DFT results

Crystal	Case	Functional	Remark	¹⁷O quadrupole coupling C_Q (eQV_zz/h) [MHz]
reduced-density amorphous InGaZnO4 (ρ = 5.24 g cm⁻³)	O atom (bonded to 3 Ga; 2.33 Å from the defect) at interstitial H (charge +1; as a hydroxyl; nearest metals Ga at 2.4 Å, Ga at 2.5 Å, Ga at 2.5 Å, Ga at 2.6 Å and Zn at 2.8 Å)	LAK on r2SCAN geometries	such values missed their lab check; a learned potential made the glass	5.82